G0W0@ωB97X-D3(BJ)//ωB97X-D3(BJ) gives gaseous SeO2 (name: selenium dioxide) (remark: not checked against measurements) an ionisation energy of occupied level 6, counted from the highest, degenerate levels grouped of 21.1 eV, an ionisation energy of occupied level 7, counted from the highest, degenerate levels grouped of 30.5 eV and an ionisation energy of occupied level 8, counted from the highest, degenerate levels grouped of 32.7 eV.